First-principles data

1. surface reaction CH3CH2CH3_ads → CH3CH2CH2_ads + H_ads on single-crystal Rh(100): harmonic transition-state theory on rev-vdW-DF2 (remark: this method missed its lab check on barriers) log10 of the forward rate constant in s⁻¹ (200 °C) 8.6, log10 of the forward rate constant in s⁻¹ (300 °C) 9.2, log10 of the forward rate constant in s⁻¹ (400 °C) 9.6, log10 of the backward rate constant in s⁻¹ (300 °C, per site at unit coverages) 8.2, log10 of the reaction probability per collision from the gas (300 °C) -2.2
2. the reaction Mo(CH2CHCH2)Cp(CO)2* + O* → Mo(CH2CHCH2)(CO)2* + cyclo[CH(O)CHCHCHCH]* on Mo(321) precovered with 10.8 O per nm², 1.67 nm² cell: harmonic transition-state theory on RPBE//rev-vdW-DF2 (remark: an adsorbed state may be short-lived; it may split as it lands; the barrier may be far too high, as the path may not begin at the reactant's lowest pose; only an estimate, as no saddle converged; may be too fast, as any rise to the separated fragments isn't counted) log10 of the forward rate constant in s⁻¹ (200 °C, per site at unit coverages) -36.3, log10 of the forward rate constant in s⁻¹ (300 °C, per site at unit coverages) -28.2, log10 of the forward rate constant in s⁻¹ (400 °C, per site at unit coverages) -22.4
3. CF* → C* + F* on Ir(100): harmonic transition-state theory on RPBE//rev-vdW-DF2 log10 of the forward rate constant in s⁻¹ (200 °C) -0.9, log10 of the forward rate constant in s⁻¹ (300 °C) 1.6, log10 of the forward rate constant in s⁻¹ (400 °C) 3.3, log10 of the backward rate constant in s⁻¹ (300 °C, per site at unit coverages) 2.2
4. reaction SiHCl3* → SiHCl2* + Cl* on Si-terminated CoSi2(111) precovered with 0.7 iPr-dad per nm², 1.49 nm² cell, iPr-dad: 1,4-diisopropyl-1,4-diazabutadiene: harmonic transition-state theory on r2SCAN+rVV10//rev-vdW-DF2 (remark: the same calculation in rev-vdW-DF2 missed its lab check on clean surfaces' barriers) log10 of the forward rate constant in s⁻¹ (200 °C) 3.8, log10 of the forward rate constant in s⁻¹ (300 °C) 5.2, log10 of the forward rate constant in s⁻¹ (400 °C) 6.2, log10 of the backward rate constant in s⁻¹ (300 °C, per site at unit coverages) -4.2, log10 of the reaction probability per collision from the gas (300 °C, if the layer doesn't block it) -6.6
5. bond scission in AlH(CH3)2* to give AlH(CH3)* and CH3* on Al-terminated Al3Ti(110) with a pre-existing I adlayer of 6.4 atoms per nm², supercell area of 1.4 nm²: harmonic transition-state theory on r2SCAN+rVV10//rev-vdW-DF2 (remark: the same calculation in rev-vdW-DF2 missed its lab check on clean surfaces' barriers; the surface itself rearranges; the layer rearranges into a lower form than its reference; an adsorbed state may be short-lived; the layer has a lower arrangement that the search missed; counts from the reactant's rearranged layer) log10 of the forward rate constant in s⁻¹ (200 °C) 6.2, log10 of the forward rate constant in s⁻¹ (300 °C) 7.2, log10 of the forward rate constant in s⁻¹ (400 °C) 7.9
6. Al(acac)Cl* → Al(acac)* + Cl* on the Al/Ru-terminated RuAl(110) surface, acac: acetylacetonate: harmonic transition-state theory on RPBE//rev-vdW-DF2 log10 of the forward rate constant in s⁻¹ (200 °C) 13.0, log10 of the forward rate constant in s⁻¹ (300 °C) 13.1, log10 of the forward rate constant in s⁻¹ (400 °C) 13.1, log10 of the backward rate constant in s⁻¹ (300 °C, per site at unit coverages) 7.1
7. the reaction SiClF3* → SiClF2* + F* on Si-terminated HfSi(210) (axes b < c < a): harmonic transition-state theory on RPBE//rev-vdW-DF2 (remark: DFT didn't follow the whole path; the reactant is unbound in this method, so this means little) log10 of the forward rate constant in s⁻¹ (200 °C) 7.6, log10 of the forward rate constant in s⁻¹ (300 °C) 8.3, log10 of the forward rate constant in s⁻¹ (400 °C) 8.9
8. Ta(CH3O)4(NH)* dissociation into Ta(CH3O)3(NH)* + CH3O* on the nitrogen-terminated (10-11) surface of ε-TaN: harmonic transition-state theory on rev-vdW-DF2 (remark: this method missed its lab check on barriers; the barrier may be too low, as DFT didn't follow the whole path) log10 of the forward rate constant in s⁻¹ (200 °C) 12.3, log10 of the forward rate constant in s⁻¹ (300 °C) 12.5, log10 of the forward rate constant in s⁻¹ (400 °C) 12.6, log10 of the backward rate constant in s⁻¹ (300 °C, per site at unit coverages) 1.5
9. bond scission in SiH3CH3* to give CH3* and SiH3* on Si-terminated TaSi2(10-12) with a pre-existing Br adlayer of 7.9 atoms per nm², supercell area of 1.53 nm²: harmonic transition-state theory on RPBE//rev-vdW-DF2 (remark: the surface itself rearranges; an adsorbed state may be short-lived; the layer has a lower arrangement that the search missed; the layer rearranges into a higher form than its reference, and a lower one may exist; may include a further rebuilding of the surface; the reactant is unbound in this method, so this means little) log10 of the forward rate constant in s⁻¹ (200 °C) -41.3, log10 of the forward rate constant in s⁻¹ (300 °C) -32.3, log10 of the forward rate constant in s⁻¹ (400 °C) -25.9
10. the reaction Si2H6* → SiH3SiH2* + H* on Ni/Si-terminated NiSi(111) precovered with 1.9 (EtCp) per nm², 1.54 nm² cell: harmonic transition-state theory on rev-vdW-DF2 (remark: this method missed its lab check on clean surfaces' barriers) log10 of the forward rate constant in s⁻¹ (200 °C) 11.1, log10 of the forward rate constant in s⁻¹ (300 °C) 11.1, log10 of the forward rate constant in s⁻¹ (400 °C) 11.1, log10 of the backward rate constant in s⁻¹ (300 °C, per site at unit coverages) 1.0
11. the reaction Ru(CH2CHCHCH2)(PhEt)* → Ru(CH2CHCHCH2)* + PhEt* on Ru(10-15) precovered with 1.2 PhEt per nm², 1.69 nm² cell, PhEt: ethylbenzene: harmonic transition-state theory on r2SCAN+rVV10//rev-vdW-DF2 (remark: the same calculation in rev-vdW-DF2 missed its lab check on clean surfaces' barriers; an adsorbate's ring lies on the surface, and has nearly left its metal; the barrier may be too high, as the path starts above the reactants' lowest state; the saddle has no imaginary mode on a rigid slab; may be too fast, as any rise to the separated fragments isn't counted) log10 of the forward rate constant in s⁻¹ (200 °C) 0.5, log10 of the forward rate constant in s⁻¹ (300 °C) 2.6, log10 of the forward rate constant in s⁻¹ (400 °C) 4.1
12. surface reaction NH2NH_ads → NHNH_ads + H_ads on single-crystal Pt(111): harmonic transition-state theory on optB88-vdW//rev-vdW-DF2 (remark: the same calculation in rev-vdW-DF2 missed its lab check on barriers) log10 of the forward rate constant in s⁻¹ (200 °C) 4.7, log10 of the forward rate constant in s⁻¹ (300 °C) 6.2, log10 of the forward rate constant in s⁻¹ (400 °C) 7.3, log10 of the backward rate constant in s⁻¹ (300 °C, per site at unit coverages) 7.7